DFT results

compound & symmetry & case & functional & remark & result \\
\hline
RhAuIn4 (1 0 1) & P4/mmm, No. 123 & 14.8 Å thick & DFT (r2SCAN) & - & E_surf 0.8 J/m^2 \\
Na2SVO4F3 & P-1, No. 2 & neutral O vacancy (Vac_O) (site 1 of 4), periodic cell with 44 atoms & DFT (r2SCAN) & - & avg. 1NN radial relaxation around the defect (+ outward, − inward) -0.395 Å; largest displacement magnitude among host-lattice atoms 0.695 Å \\
PtNiGa (1 0 0) & C2/m, No. 12 & 12.0 Å thick & optPBE-vdW & doubtful: it includes the strain energy of another functional's geometry & E_surf 1.5 J/m^2 \\
hexagonal titanium diboride & - & substitutional Li on the Ti site (Li_Ti), 1 out of 8 & OFR2 & - & density of electronic states g(E) within roughly 0.4 eV on either side of the Fermi level 0.182 states/eV per atom \\